First-principles data

r2SCAN+rVV10 predicts that one triplet O2 molecule in SiO₂ (amorphous) (static structure, most stable location in one simulation box, center-to-nearest-atom distance in undisturbed glass: 3.11 Å, shortest O···O contact: 3.08 Å) (remark: a learned potential made the glass; the search can miss sites where the gas takes an electron or reacts) has a Bader charge of the molecule of -0.01 e, a share of the free molecule's spin that stays on it of 0.99, a bond length in the molecule of 1.225 Å, a largest displacement of an atom of the glass of 0.03 Å and a strain energy of the glass of 0.00 eV.

r2SCAN+rVV10 predicts that one NO molecule in organosilicate glass (SiCOH) with two methyl groups to three Si (modelled as Si27C18O45H54) (at one cell's lowest site, centred 2.6 Å from the nearest atom of the undisturbed glass, closest contact O to H 2.54 Å, at rest) (remark: the glass is a bond-switching model; the search can miss sites where the gas takes an electron or reacts) has a Bader charge of the molecule of -0.03 e, a share of the free molecule's spin that stays on it of 0.97, a bond length in the molecule of 1.166 Å, a largest displacement of an atom of the glass of 0.42 Å and a strain energy of the glass of 0.02 eV.

r2SCAN+rVV10 predicts that one CO2 molecule in Si₄₄N₆₂H₂₆ supercell representing amorphous SiN:H with 20 at% H (static geometry at the minimum-energy site of one simulation cell, centre 1.85 Å from the closest atom of the guest-free glass, closest contact O···H = 2.11 Å) (remark: the glass is a bond-switching model; for the intact gas, which may also react with the glass) has a Bader charge of the molecule of -0.10 e, a longest bond length in the molecule of 1.169 Å, a largest displacement of an atom of the glass of 0.89 Å and a strain energy of the glass of 0.29 eV.

r2SCAN+rVV10 predicts that one NO molecule in hydrogenated amorphous silicon carbonitride (SiCN:H) with 39% H (modelled as Si36N22C28H54) (at one cell's lowest site, centred 2.76 Å from the nearest atom of the undisturbed glass, closest contact N to H 2.49 Å, at rest) (remark: the glass is a bond-switching model; the search can miss sites where the gas takes an electron or reacts) has a Bader charge of the molecule of -0.10 e, a share of the free molecule's spin that stays on it of 0.97, a bond length in the molecule of 1.173 Å, a largest displacement of an atom of the glass of 0.09 Å and a strain energy of the glass of 0.01 eV.

r2SCAN+rVV10 predicts that one H2 molecule in Si₂N₂O (amorphous) (activated complex at the bottleneck of one simulation box, ring composition Si5N5, nearest atom of the unperturbed glass 2.09 Å from the center, minimum guest–host separation r(H···O) = 2.21 Å) (remark: a learned potential made the glass) has a Bader charge of the molecule of -0.03 e, a bond length in the molecule of 0.740 Å, a largest displacement of an atom of the glass of 0.20 Å and a strain energy of the glass of 0.18 eV.

r2SCAN+rVV10 gives one triplet O2 molecule in amorphous SiOCN with 11% H (modelled as Si40O40N18C10H14) (at one cell's lowest site, centred 2.77 Å from the nearest atom of the undisturbed glass, closest contact O to H 2.52 Å, at rest) (remark: the glass is a bond-switching model; the search can miss sites where the gas takes an electron or reacts) a Bader charge of the molecule of -0.02 e, a share of the free molecule's spin that stays on it of 0.99, a bond length in the molecule of 1.224 Å, a largest displacement of an atom of the glass of 0.03 Å and a strain energy of the glass of 0.00 eV.

r2SCAN+rVV10 predicts that one H2O molecule in amorphous Al2O3 (at one cell's lowest site, centred 1.59 Å from the nearest atom of the undisturbed glass, closest contact H to O 1.64 Å, at rest) (remark: a learned potential made the glass; bonds of the glass change; for the intact gas, which may also react with the glass) has a Bader charge of the molecule of -0.07 e, a longest bond length in the molecule of 1.011 Å, a largest displacement of an atom of the glass of 1.40 Å, a strain energy of the glass of 0.89 eV and a strain energy that stays once the gas is removed of 0.13 eV.

r2SCAN+rVV10 predicts that one triplet O2 molecule in amorphous Si4O5N2 (at one cell's lowest site, centred 3.04 Å from the nearest atom of the undisturbed glass, closest contact O to O 3.00 Å, at rest) (remark: a learned potential made the glass; the search can miss sites where the gas takes an electron or reacts) has a Bader charge of the molecule of -0.01 e, a share of the free molecule's spin that stays on it of 0.99, a bond length in the molecule of 1.224 Å, a largest displacement of an atom of the glass of 0.02 Å and a strain energy of the glass of 0.00 eV.

r2SCAN+rVV10 predicts that one H2O molecule in HfSiO₄ (amorphous) (static geometry at the minimum-energy site of one simulation cell, centre 2.01 Å from the closest atom of the guest-free glass, closest contact H···O = 1.41 Å) (remark: a learned potential made the glass; bonds of the glass change; for the intact gas, which may also react with the glass) has a Bader charge of the molecule of 0.00 e, a longest bond length in the molecule of 1.040 Å, a largest displacement of an atom of the glass of 1.17 Å and a strain energy of the glass of 0.79 eV.

r2SCAN+rVV10 predicts that one H2O molecule in a-Si:H with 10 at.% H (H₁₂Si₁₀₈ model) (at one cell's bottleneck, in a ring of 10 Si atoms, centred 1.92 Å from the nearest atom of the undisturbed glass, closest contact O to Si 1.86 Å, at the transition state) (remark: a learned potential made the glass; for the intact gas, which may also react with the glass; the gas is partly an ion, which semilocal DFT favours; a lower path may be missing) has a Bader charge of the molecule of -0.36 e, a longest bond length in the molecule of 1.016 Å, a largest displacement of an atom of the glass of 0.50 Å and a strain energy of the glass of 1.12 eV.

r2SCAN+rVV10 gives one NH3 molecule in fluorosilicate glass (SiOF) with 7% F (modelled as Si36F8O68) (at one cell's bottleneck, in a ring of 10 Si and 10 O atoms, centred 1.72 Å from the nearest atom of the undisturbed glass, closest contact N to Si 2.00 Å, at the transition state) (remark: the glass is a bond-switching model) a Bader charge of the molecule of 0.06 e, a longest bond length in the molecule of 1.026 Å, a largest displacement of an atom of the glass of 0.76 Å and a strain energy of the glass of 2.27 eV.

r2SCAN+rVV10 predicts that one HCl molecule in borophosphosilicate glass with three B and two P to 14 Si (modelled as Si28B6P4O75) (at one cell's lowest site, centred 2.9 Å from the nearest atom of the undisturbed glass, closest contact H to O 1.61 Å, at rest) (remark: the glass is a bond-switching model; for the intact gas, which may also react with the glass) has a Bader charge of the molecule of -0.04 e, a bond length in the molecule of 1.338 Å, a largest displacement of an atom of the glass of 1.08 Å, a strain energy of the glass of 0.15 eV and a strain energy that stays once the gas is removed of 0.04 eV.

r2SCAN+rVV10 gives one HF molecule in amorphous SiBCN containing 8 atomic percent hydrogen (modeled as Si₂₈B₂₄N₅₄C₈H₁₀) (guest at the saddle point, in the migration bottleneck of one glass model, centred 2.46 Å from the nearest atom before gas insertion, tightest contact H to C 1.97 Å) (remark: the glass is a bond-switching model; for the intact gas, which may also react with the glass; the gas reacts beyond the saddle) a Bader charge of the molecule of -0.09 e, a bond length in the molecule of 0.961 Å, a largest displacement of an atom of the glass of 0.63 Å and a strain energy of the glass of 0.18 eV.

r2SCAN+rVV10 predicts that one HF molecule in amorphous silicon oxycarbide with 9% C and no H (modelled as Si42C10O64) (at one cell's lowest site, centred 2.59 Å from the nearest atom of the undisturbed glass, closest contact H to O 1.71 Å, at rest) (remark: the glass is a bond-switching model; for the intact gas, which may also react with the glass) has a Bader charge of the molecule of -0.03 e, a bond length in the molecule of 0.949 Å, a largest displacement of an atom of the glass of 0.07 Å and a strain energy of the glass of 0.05 eV.

r2SCAN+rVV10 predicts that one H2O molecule in Ta₂O₅ (amorphous) (static geometry at the minimum-energy site of one simulation cell, centre 2.3 Å from the closest atom of the guest-free glass, closest contact H···O = 1.75 Å) (remark: a learned potential made the glass; for the intact gas, which may also react with the glass) has a Bader charge of the molecule of 0.03 e, a longest bond length in the molecule of 0.991 Å, a largest displacement of an atom of the glass of 0.37 Å and a strain energy of the glass of 0.57 eV.

r2SCAN+rVV10 gives one HF molecule in amorphous carbon hydrogenated to 36 at.% H (model composition C₉₆H₅₄) (static geometry at the minimum-energy site of one simulation cell, centre 2.6 Å from the closest atom of the guest-free glass, closest contact H···C = 1.90 Å) (remark: the glass is a bond-switching model) a Bader charge of the molecule of -0.08 e, a bond length in the molecule of 0.962 Å, a largest displacement of an atom of the glass of 0.07 Å and a strain energy of the glass of 0.02 eV.

r2SCAN+rVV10 predicts that one NO molecule in PSG with a 1:8 P:Si atomic ratio (modeled as Si₃₂P₄O₇₄) (at one cell's bottleneck, in a ring of 12 Si, 1 P and 13 O atoms, centred 2.22 Å from the nearest atom of the undisturbed glass, closest contact O to O 2.51 Å, at the transition state) (remark: the glass is a bond-switching model; the search can miss sites where the gas takes an electron or reacts) has a Bader charge of the molecule of -0.02 e, a share of the free molecule's spin that stays on it of 0.97, a bond length in the molecule of 1.164 Å, a largest displacement of an atom of the glass of 0.42 Å and a strain energy of the glass of 0.29 eV.

r2SCAN+rVV10 gives one CH4 molecule in amorphous SiO2 with one OH group to six Si (modelled as Si36O75H6) (at one cell's bottleneck, in a ring of 10 Si and 10 O atoms, centred 2.37 Å from the nearest atom of the undisturbed glass, closest contact H to O 2.02 Å, at the transition state) (remark: the glass is a bond-switching model) a Bader charge of the molecule of 0.01 e, a longest bond length in the molecule of 1.086 Å, a largest displacement of an atom of the glass of 0.58 Å and a strain energy of the glass of 0.41 eV.

r2SCAN+rVV10 gives one H2 molecule in TiO₂ (amorphous) (static geometry at the minimum-energy site of one simulation cell, centre 2.33 Å from the closest atom of the guest-free glass, closest contact H···O = 2.35 Å) (remark: a learned potential made the glass) a Bader charge of the molecule of -0.01 e, a bond length in the molecule of 0.742 Å, a largest displacement of an atom of the glass of 0.11 Å and a strain energy of the glass of 0.05 eV.

r2SCAN+rVV10 predicts that one CO molecule in Si₄₀C₄₄H₆₀ model of a-SiC:H at 42 at% H (at one cell's bottleneck, in a ring of 9 Si and 9 C atoms, centred 1.53 Å from the nearest atom of the undisturbed glass, closest contact C to H 1.86 Å, at the transition state) (remark: the glass is a bond-switching model; for the intact gas, which may also react with the glass; a lower path may be missing) has a Bader charge of the molecule of -0.15 e, a bond length in the molecule of 1.150 Å, a largest displacement of an atom of the glass of 0.97 Å and a strain energy of the glass of 0.78 eV.

r2SCAN+rVV10 gives one H2 molecule in low-k organosilicate glass (SiCOH) with a 1:3 CH3:Si ratio (Si₃₀C₁₀O₅₅H₃₀ supercell) (guest at the transition state in a single cell's bottleneck, centred 2.01 Å from the closest atom of the undisturbed network, shortest nonbonded contact H···H = 2.19 Å) (remark: the glass is a bond-switching model) a Bader charge of the molecule of 0.00 e, a bond length in the molecule of 0.743 Å, a largest displacement of an atom of the glass of 0.30 Å and a strain energy of the glass of 0.02 eV.

r2SCAN+rVV10 gives one H2 molecule in organosilicate glass (SiCOH) with 25% of its bridges as Si-CH₂-Si (Si₃₂C₁₆O₄₈H₃₂ model) (transition state at the bottleneck of one cell, ring of 8 Si, 2 C and 6 O atoms, centered 1.54 Å from the nearest atom of the unperturbed glass, shortest contact H–H 2.17 Å) (remark: the glass is a bond-switching model; the top is approximate, as no saddle converged) a Bader charge of the molecule of 0.01 e, a bond length in the molecule of 0.741 Å, a largest displacement of an atom of the glass of 0.97 Å and a strain energy of the glass of 0.15 eV.

r2SCAN+rVV10 gives one H2O molecule in Al₂SiO₅ (amorphous) (static geometry at the minimum-energy site of one simulation cell, centre 2.23 Å from the closest atom of the guest-free glass, closest contact H···O = 1.61 Å) (remark: a learned potential made the glass; bonds of the glass change; for the intact gas, which may also react with the glass) a Bader charge of the molecule of -0.03 e, a longest bond length in the molecule of 1.008 Å, a largest displacement of an atom of the glass of 0.46 Å and a strain energy of the glass of 0.56 eV.

r2SCAN+rVV10 gives one H2 molecule in MgSiO₃ (amorphous) (at one cell's bottleneck, in a ring of 2 Mg, 2 Si and 4 O atoms, centred 1.8 Å from the nearest atom of the undisturbed glass, closest contact H to Mg 1.86 Å, at the transition state) (remark: a learned potential made the glass; a lower path may be missing) a Bader charge of the molecule of -0.03 e, a bond length in the molecule of 0.739 Å, a largest displacement of an atom of the glass of 0.29 Å and a strain energy of the glass of 0.32 eV.